Simulation summary

compound  symmetry  system  functional  remark  result
Ge–Si bond cleavage in GeHF₂-SiH₃ (a cluster model of SiGe) by HF in aqueous solution  -  1 M etchant, +3 explicit H2O, direct reaction, no adduct formed  ωB97M-V/SMD//B3LYP-D4  this method missed its lab check; ωB97M-V's barriers for Ge and SiGe are far above those from measured etch rates  gas-phase electronic term ΔE‡_gas of the Gibbs energy of activation at 25 °C 156.1 kJ/mol; solvation contribution to the Gibbs free energy of activation (implicit solvent, 25 °C) -13.8 kJ/mol; ΔZPVE term in ΔG‡ (25 °C) -3.8 kJ/mol; ΔH‡_thermal (25 °C, excl. ZPE) 2.7 kJ/mol; entropic barrier −TΔS‡ at 25 °C 44.8 kJ/mol
Si (elemental silicon)  -  substitutional erbium atom (Er(Si))  DD-RSH-CAM  this method missed its lab check  highest thermodynamically stable charge state 1 e; lower limit of the stable charge states -1 e
amorphous mixed oxide of indium, gallium and zinc in the atomic proportions 4:1:1  -  O atom (bonded to 2 In, 1 Ga and 1 Zn; 2.66 Å from the defect) at an O vacancy (charge 0; the missing O was bonded to 2 In, 1 Ga and 1 Zn; nearest metals Ga at 1.3 Å, In at 2.0 Å, In at 2.4 Å, Zn at 2.5 Å and In at 3.5 Å)  r2SCAN  such values missed their lab check; a learned potential made the glass  nuclear quadrupole coupling constant C_Q of ¹⁷O -4.54 MHz; asymmetry parameter η of the electric field gradient tensor 0.85
ring opening of Si(OH)₂O(SiH₂O), a cluster model of strained SiO₂, by OH⁻ in aqueous solution at the Si–O bond of Si(OH)₂-O  -  extra explicit waters: 3, etchant: 1 M, mechanism: associative  ωB97M-V/SMD//B3LYP-D4  this method missed its lab check  gas-phase electronic term ΔE‡_gas of the Gibbs energy of activation at 25 °C 59.0 kJ/mol; solvation contribution to the Gibbs free energy of activation (implicit solvent, 25 °C) -17.1 kJ/mol; ΔZPVE term in ΔG‡ (25 °C) -8.3 kJ/mol; ΔH‡_thermal (25 °C, excl. ZPE) -4.0 kJ/mol; entropic barrier −TΔS‡ at 25 °C 11.2 kJ/mol
Ti2AlC  P63/mmc  Ag migration by the vacancy mechanism, on Al's site, paired with a vacancy of Al  r2SCAN  not checked against measurements  solute–vacancy binding energy (positive = attractive) 0.14 eV
3C-carborundum  -  cobalt in an interstitial position (Coᵢ)  r²SCAN with HSE06 band edges  a lower state may be missing; less sure for a partly filled d or f shell  E(+1/0) - E_VBM 1.41 eV; E_CBM - E(+1/0) 0.82 eV; E(0/-1) - E_VBM 1.80 eV; E_CBM - E(0/-1) 0.43 eV
an isolated pair of neutral C and K atoms  -  lowest electronic state found, head-on collision, by centre-of-mass energy  scalar-relativistic MP2  not checked against measurements  minimum internuclear distance at a collision energy of 1 eV 1.760 Å; minimum internuclear distance at a collision energy of 3 eV 1.566 Å; minimum internuclear distance at a collision energy of 10 eV 1.227 Å; minimum internuclear distance at a collision energy of 30 eV 0.977 Å; minimum internuclear distance at a collision energy of 100 eV 0.741 Å; minimum internuclear distance at a collision energy of 300 eV 0.519 Å
cubic diamond (carbon)  -  substitutional magnesium atom (Mg(C)), charge 0, spin 1, about C3v symmetry, nucleus: C with 4 C at 1.53 to 1.55 Å, 2.3 Å from the atom with the most spin, mean of 9 alike  PBEsol on HSE06 geometries  not a gapped ground state in this method  A_iso(¹³C) 10.4 MHz; dipolar ¹³C hyperfine coupling constant T (A∥ = a_iso + 2T) 2.13 MHz; atomic spin population (Voronoi partitioning) 0.032 electrons
gas-phase reaction SiI3OCH(CH3)2 → SiI2OCH(CH3)2 + I  -  -  PBE0-D3(BJ)  not checked against measurements  reaction enthalpy at 298 K 283.7 kJ/mol; entropy change of the reaction at 298 K and 1 bar 150 J/(mol K)
hydroxylated α-Al2O3(0001), with 15.3 bridging OH per nm²  -  C atom (in a molecule with no bond to the surface; bonded to H and 2 C; one of 5 alike) of intact adsorbed aniline, coverage 0.73 per nm²  r²SCAN on r²SCAN+rVV10 geometries  -  Q_Bader of C (ground state) 0.04 e; Bader charge of C with the core hole (hole charge included) -1.24 e; Bader electron gain ΔN of the adsorbate in response to core ionization (overestimates the transferred charge) 0.07; initial-state ΔBE(C 1s) range across like atoms (max − min) 0.23 eV
monoclinic hafnium(IV) oxide  P2₁/c  substitutional aluminum on the hafnium site (Al(Hf)), charge state +1, free-carrier scattering neglected, defect concentration 1 × 10²⁰ cm⁻³, directionally averaged  HSE06 (partly with r²SCAN force constants) + T-matrix and Boltzmann transport  the same calculation in r2SCAN missed its lab check on dopants that give free carriers; the defect's scattering is probably a little low; the host's anharmonic force constants fit less well than usual; rough, as a distortion around the defect is nearly unstable  κ_lat at 300 K with the defect modeled as a pure force-constant perturbation 9.32 W/m-K
the reaction SiHBr3* → SiHBr2* + Br* on Mo(110)  -  -  rev-vdW-DF2  it probably has a faster way to split  stretched Si-Br bond length in the TS geometry (bond breaking) 2.35 Å; ν_imag of the transition state (magnitude, slab frozen) 31 cm-1; Q_ads^TS (Bader, net) -0.31 e; change in forward activation energy on including zero-point energy -0.02 eV
amorphous mixed oxide of indium, gallium and zinc in the atomic proportions 2:2:1  -  O atom (bonded to 1 In and 3 Ga; 3.74 Å from the defect) at interstitial H (charge +1; as a hydroxyl; nearest metals Ga at 2.3 Å, Ga at 2.5 Å, Ga at 2.5 Å, In at 2.6 Å and Zn at 3.0 Å)  r2SCAN  such values missed their lab check; a learned potential made the glass  nuclear quadrupole coupling constant C_Q of ¹⁷O 2.91 MHz; asymmetry parameter η of the electric field gradient tensor 0.73
aqueous half-reaction [Sn(H2PO4)(OH)3(H2O)2] + 2 e⁻ ⇌ [Sn(HPO4)(OH)2]²⁻ + 3 H2O  -  ligand, in any protonation state: phosphate  PBE0-D3(BJ)/SMD//B3LYP-D4 with no outer waters and a literature proton hydration energy  the same calculation in ωB97M-V/SMD missed its lab check; the method's mean absolute error on like measurements is 0.38 V  standard reduction potential E° versus the standard hydrogen electrode -0.05 V
O replacing N at the 180° (101̄0) DW in wurtzite-phase AlN  -  zigzag wall with the IDB* structure, biaxial strain ⊥ c = +4%, q = +1, wall area 94 Å²/defect, wall planarity enforced during motion  r²SCAN+rVV10  not checked against measurements; uncorrected for its images' field, which can attract the wall  activation energy for the domain wall to step through the defect (easier direction) 1.870 eV; barrier to the wall stepping through the defect in the less favourable direction 2.018 eV; largest overall uphill energy for the domain wall to get past the defect, easier of the two directions 2.108 eV; Ea for domain-wall motion past the defect (overall, hard direction) 2.114 eV
a 2-atom Ag cluster on Cu(100)  -  lowest form found, unreacted with the surface  RPBE  the same calculation in r2SCAN+rVV10 missed its lab check  −E_form per atom of the adsorbed cluster, relative to isolated adatoms (positive = stable) 0.08 eV; detachment energy of one atom to an isolated adatom 0.15 eV; per-atom energy with the bulk metal as zero 0.05 eV; energy released per atom on forming the adsorbed cluster from free gas-phase atoms (positive if exothermic) 1.97 eV
bare amorphous InGaZnO4  -  Si atom (bonded to N and 3 C) of intact adsorbed SiMe3(NMe2), coverage 0.86 per nm²  PBEsol ΔSCF on r²SCAN+rVV10 geometries  its lab check passed, but had no case like this; one small patch, and a learned potential made the glass  Si 2p3/2 core-level binding energy (CLBE, from the surface's pre-adsorption vacuum level, aligned to one measured peak) 106.65 eV
dissociation of adsorbed CCHCHC(CH)CHC into adsorbed CCHCHC(C)CHC and H on Ru(0001)  -  -  optB88-vdW//rev-vdW-DF2  not checked against measurements  reaction energy with each species adsorbed separately -0.18 eV
an isolated pair of neutral Y and Os atoms  -  lowest electronic state found, relative to the separate atoms  scalar-relativistic Hartree-Fock  not checked against measurements; lacks spin-orbit coupling, which matters here  interatomic potential energy U(r) at r = 1.8 Å 4.421 eV; interatomic potential energy U(r) at r = 2 Å 1.629 eV
amorphous mixed oxide of indium, gallium and zinc in the atomic proportions 1:1:4  -  O atom (of a hydroxyl; neighbours Zn at 2.00 Å (which has 4 O), Zn at 2.03 Å (4 O), Zn at 2.08 Å (6 O); H at 1.002 Å; 1.0 Å from the defect) at interstitial H (charge +1; as a hydroxyl; nearest metals Zn at 2.4 Å, Zn at 2.4 Å, Zn at 2.5 Å, Zn at 2.7 Å and Zn at 2.8 Å), broadening = 1 eV, energy calibrated to expt. ZnO peak  r²SCAN with half a core hole  not checked against measurements; a learned potential made the glass  O K-edge XANES peak height (absolute cross section, peak 1 of 2) 1.41 Mb; σ_abs at O K-edge peak 2 of 2 0.48 Mb
interstitially dissolved carbon just under the stepped (211) face of iridium  -  1.4 C nm⁻², minimum-energy subsurface site no deeper than 2.15 Å  RPBE on rescaled rev-vdW-DF2 geometries  the same calculation in rev-vdW-DF2 missed its lab check on pure metals  energy of absorption of carbon with respect to gaseous CH₄ minus 2 H₂ (negative when exothermic) 2.64 eV; relative energy vs. surface C 1.14 eV
59° (9̄ 3 4)/(7 1̄ 1̄6) asymmetric grain boundary in C11b WSi₂  -  -  r2SCAN  a lower structure may exist  radius of the largest empty sphere, measured to the nearest nucleus 2.22 Å
the reaction MoH* → Mo* + H* on Si-terminated Mo5Si3(110)  -  -  harmonic transition-state theory on optB88-vdW//rev-vdW-DF2  the same calculation in rev-vdW-DF2 missed its lab check on barriers; the saddle has no imaginary mode on a rigid slab; DFT didn't follow the whole path  log10(kf/s⁻¹) at 200 °C 12.2; log10(kf/s⁻¹) at 300 °C 12.4; log10(kf/s⁻¹) at 400 °C 12.5
S substitutional at the Se site of freestanding single-layer 1T-HfSe₂  -  -  dielectric-dependent range-separated hybrid r²SCAN  -  ground-state charge for electron chemical potential at midgap 0.00 e; only thermodynamically stable charge state 0.00 e
aqueous cleavage of the Si-O bond of Si(OSi(OH)3)2(OH)-OSi(OH)3 (a cluster model of SiO2) by HF2⁻  -  extra explicit waters: 3, etchant: 1 M, mechanism: associative  PBE0-D3(BJ)/SMD//B3LYP-D4  this method missed its lab check  maximum Gibbs energy rise from the reactants or any minimum to a later transition state at 25 °C 58.7 kJ/mol; log10 of the pseudo-first-order Eyring rate constant per bond in s⁻¹ at 25 °C and 1 mol/L etchant 2.5
amorphous In-Ga-Zn oxide (In:Ga:Zn = 4:2:3)  -  O atom (bonded to 1 In, 1 Ga and 1 Zn; 3.15 Å from the defect) at interstitial H (charge -1; as a hydroxyl; nearest metals Zn at 2.3 Å, Ga at 2.3 Å, Zn at 2.6 Å, Zn at 2.7 Å and In at 2.7 Å)  r2SCAN  such values missed their lab check; a learned potential made the glass; metals trap two of the electrons, and in HSE06 such forms are almost never as stable as charge +1  nuclear quadrupole coupling constant C_Q of ¹⁷O 4.52 MHz; asymmetry parameter η of the electric field gradient tensor 0.74
polar orthorhombic ZrO₂ (space group 29) with a cation-site Si fraction of 6.25%  -  (001) film, -2% biaxial strain, Zr₃₀Si₂O₆₄ SQS cell, homogeneous polarization switching via Pbcm with O crossing the cation planes  r²SCAN+rVV10  not checked against measurements  activation barrier for ferroelectric switching 138.4 meV per formula unit; energy difference between the reversed and initial states at fixed dopant positions -4.3 meV per formula unit; half of the polarisation reversal 2P_s along the c-axis 77.6 μC cm⁻²
Si₀.₅Ge₀.₅(100)-(2×1):H (1 H per dimer atom)  -  SiH2Cl2 adsorbed, 1.22 nm² surface unit cell  ωB97M-V//r²SCAN+rVV10  not checked against measurements; one random arrangement of the alloy  molecular adsorption energy (negative if bound) -0.38 eV
regular In–O bond near the interface between amorphous InGaZnO₄ and amorphous Al₂O₃ on top of it  -  2.0 Å into the amorphous InGaZnO4 from interface 1, total charge 0, reaction: In-O + NH3 → In-NH2 + H-O  r²SCAN + transition-state theory with a kT/h prefactor  one path at one site in one model; the bonds that change differ from those named; an end point may not be fully relaxed; more than one step, with one saddle converged; not checked against measurements  lg(kf/s⁻¹), ZPE-corrected, at 125 °C 2.0; lg(kf/s⁻¹), ZPE-corrected, at 400 °C 6.7
V_O with 2 N substituting for 2 adjacent O, near the amorphous Al₂O₃/amorphous InGa₃Zn₂O₈ interface  -  at a depth of 0.3 Å in amorphous InGa₃Zn₂O₈ from interface 1  HSE06  one site in one model  total spin moment in charge state +1 1 Bohr magnetons; largest local magnetic moment by Hirshfeld analysis, on N, charge state +1 0.78 Bohr magnetons
reaction Ni(EtCp)2(g) + 4 SiH3Cl(g) → NiSi2(s) + 2 cyclo[C(CCH2)CHCHCHCH](g) + 2 SiCl2(g) + 9 H2(g)  -  -  r²SCAN+rVV10//rev-vdW-DF2  this method missed its lab check, putting depositions too far uphill  ZPE-uncorrected reaction energy (electronic energies only) 8.10 eV; ΔrG at 200 °C, pi = 1 bar for every gas 2.23 eV; ΔrG at 300 °C, pi = 1 bar for every gas 1.23 eV; ΔrG at 400 °C, pi = 1 bar for every gas 0.21 eV
initially bare bixbyite In2O3(111), after replacing 5.1 O per nm² by S  -  reaction O(surface) + 1/2 S2(g) → S(surface) + 1/2 O2(g), surface unit cell of 1.78 nm²  rev-vdW-DF2//r²SCAN+rVV10  not checked against measurements  average reaction energy from zero to this coverage 0.68 eV